Simulation summary

According to r2SCAN+rVV10, LaBiO2 (P-1, no. 2) has an enthalpy of formation of -2.6 eV atom⁻¹.
At the r2SCAN meta-GGA level, AuBO2 (P21) shows an enthalpy of formation of -1.6 eV atom⁻¹.
According to r2SCAN+rVV10, MgWMo2Se6 (P-1) has an enthalpy of formation of -0.7 eV atom⁻¹.
At the r2SCAN meta-GGA level, CaBe(CO3)2 (C2221, no. 20) shows an enthalpy of formation of -2.2 eV atom⁻¹.
According to r2SCAN meta-GGA, K2Sr3Si8 (P1, no. 1) (no spin) has an enthalpy of formation of -0.2 eV atom⁻¹.
According to r2SCAN meta-GGA, Ba3Fe4Zn2As4P2 (I-4m2, no. 119) has an enthalpy of formation of -0.7 eV atom⁻¹.
According to r2SCAN meta-GGA, ScZn2Ga (P3m1, no. 156) has an enthalpy of formation of -0.4 eV atom⁻¹.
At the r2SCAN+rVV10 level, Nd2Tb4O8(O2) (P21/c, no. 14) shows an enthalpy of formation of -3.6 eV atom⁻¹.